{"compound": "Co5Ni6Pd", "space_group": "Cmmm", "method": "DFT-r2SCAN", "nearest neighbours (Co–Co) [Å]": 2.32, "nearest neighbours (Ni–Ni) [Å]": 2.43, "nearest neighbours (Co–Ni) [Å]": 2.45, "nearest neighbours (Co–Pd) [Å]": 2.55}
{"compound": "CdZr", "space_group": "P4/nmm", "method": "DFT-r2SCAN", "states at the Fermi level per eV per atom of its element (Zr 4d)": 1.08, "states at the Fermi level per eV per atom of its element (Cd 4d)": 0.007}
{"compound": "ZnRhRuTi", "space_group": "F-43m", "method": "DFT-r2SCAN", "absorption of a small sphere in water (400 to 700 nm) [μm²/μm³]": 8.0, "absorption of a small sphere in water (700 to 1350 nm) [μm²/μm³]": 5.4}
{"compound": "KPdCmO3", "space_group": "C2/m", "method": "DFT-r2SCAN", "sizes of spin moments (with spin-orbit coupling, Cm) [μB]": 6.17}
{"compound": "C18H12Br2F4N2", "space_group": "P-1", "method": "r2SCAN+rVV10", "electron density of states mass [m_e]": 4.7, "effective density of conduction states at 300 K [per cm³]": 2.5e+20, "distance to the next conduction band [eV]": 0.46, "hole mass [m_e]": 2.9, "hole density of states mass [m_e]": 5.4, "effective density of valence states at 300 K [per cm³]": 3.2e+20}
{"compound": "K2CoN2O4Cl2", "space_group": "P-1", "method": "r2SCAN+U", "electron density of states mass [m_e]": 15, "effective density of conduction states at 300 K [per cm³]": 1.4e+21, "distance to the next conduction band of its spin [eV]": 0.11, "hole mass [m_e]": 6.0, "hole density of states mass [m_e]": 5.1, "effective density of valence states at 300 K [per cm³]": 2.9e+20}
{"compound": "BaAg5In", "space_group": "I-4m2", "method": "DFT-r2SCAN", "states at the Fermi level [per eV per atom]": 0.31}
{"compound": "CaYIr6B4", "space_group": "Pmmm", "method": "DFT-r2SCAN", "net spin moment (with spin-orbit coupling) [μB per formula unit]": 0.11}
{"compound": "TiSrGeO5", "space_group": "P2_1/c", "method": "DFT-r2SCAN", "mean Bader basin volume (Sr) [Å³]": 16.3, "mean Bader basin volume (Ti) [Å³]": 6.9, "mean Bader basin volume (Ge) [Å³]": 7.8, "mean Bader basin volume (O) [Å³]": 14.3}
{"compound": "Ta3V7Si6", "space_group": "P-62m", "method": "DFT-r2SCAN", "electrons per atom (filled shells, Ta 5d)": 4.2, "band centre from the Fermi level (filled shells, Ta 5d) [eV]": -2.67, "electrons per atom (filled shells, V 3d)": 4.0, "band centre from the Fermi level (filled shells, V 3d) [eV]": -1.98, "electrons per atom (filled shells, Si 3p)": 3.0, "band centre from the Fermi level (filled shells, Si 3p) [eV]": -3.90}
{"compound": "CoCu3O6", "space_group": "Cmmm", "method": "r2SCAN+U", "plasma frequency [eV]": 2.16, "rms Fermi velocity [×10⁵ m/s]": 2.83, "resistivity times mean free path [×10⁻¹⁶ Ω m²]": 31.2, "lowest plasma frequency [eV]": 1.55, "highest plasma frequency [eV]": 2.91, "resistivity times mean free path along best axis [×10⁻¹⁶ Ω m²]": 18.7}
{"compound": "Sn3GaNi4Y2", "space_group": "P-4m2", "method": "DFT-r2SCAN", "reflectance (450 nm) [%]": 40, "reflectance (550 nm) [%]": 44, "reflectance (633 nm) [%]": 51, "reflectance (650 nm) [%]": 52}
{"compound": "PbBa2B6O12", "space_group": "R-3c", "method": "r2SCAN shifted to the HSE06 gap with spin–orbit coupling", "refractive index at long wavelengths": 1.72, "electronic permittivity": 2.97, "refractive index at 589 nm": 1.75, "birefringence at long wavelengths": 0.074, "birefringence at 589 nm": 0.078, "Abbe number": 41}
{"compound": "SrPbTe2", "space_group": "R-3m", "method": "r2SCAN+rVV10", "distance to the next valence band [eV]": 0.35}
{"compound": "Ra3U4O12", "space_group": "C2/m", "method": "r2SCAN+U", "formation energy [eV per atom]": -3.44}
{"compound": "K2NpSbSe4", "space_group": "P2/m", "method": "r2SCAN+rVV10", "electron effective mass [electron masses]": 0.34}
{"compound": "Ag2YAsSe4", "space_group": "P2/m", "method": "r2SCAN with spin–orbit coupling", "valence spin splitting [meV]": 0.00, "valence spin splitting coefficient α [eV Å]": 0.00, "conduction spin splitting [meV]": 0.00, "conduction spin splitting coefficient α [eV Å]": 0.00}
{"compound": "Ba4Ag3Al", "space_group": "Pmm2", "method": "DFT-r2SCAN", "interband ε2 (0.5 eV)": 55, "interband ε2 (0.75 eV)": 34, "interband ε2 (1 eV)": 25, "interband ε2 (1.25 eV)": 21, "interband ε2 (1.5 eV)": 16, "interband ε2 (2 eV)": 7.9}
{"compound": "Mn2CoS4", "space_group": "Fd-3m", "method": "r2SCAN with spin–orbit coupling", "orbital moments (spins along a, Co) [μB]": 0.087}
{"compound": "GaAuO2", "space_group": "R-3m", "method": "DFT-r2SCAN", "quadrupole coupling size (O) [MHz]": 2.67, "highest NQR line (O) [MHz]": 0.800}
{"compound": "Au3Mg5Ba", "space_group": "Cmcm", "method": "DFT-r2SCAN", "remark": "metallic, and in good metals electrons carry most of the heat", "bulk over shear modulus": 2.83, "longitudinal sound speed [km/s]": 3.41, "transverse sound speed [km/s]": 1.67, "mean sound speed [km/s]": 1.88, "Debye temperature [K]": 195, "minimum lattice thermal conductivity [W/(m K)]": 0.46}
{"compound": "Pa3LiK3Se8", "space_group": "R-3m", "method": "r2SCAN+rVV10", "nearest neighbours (Pa–Se) [Å]": 2.84, "nearest neighbours (Li–Se) [Å]": 2.93, "nearest neighbours (K–Se) [Å]": 3.24}
{"compound": "Au6Ag5Pd", "space_group": "C2/m", "method": "DFT-r2SCAN", "resistivity times mean free path along worst axis [×10⁻¹⁶ Ω m²]": 12.3}
{"compound": "FeBa2O4", "space_group": "I4/mmm", "method": "r2SCAN+U", "elastic constant (C11) [GPa]": 167, "elastic constant (C12) [GPa]": 78.5, "elastic constant (C13) [GPa]": 65.7, "elastic constant (C33) [GPa]": 168, "elastic constant (C44) [GPa]": 37.4, "elastic constant (C66) [GPa]": 81.3}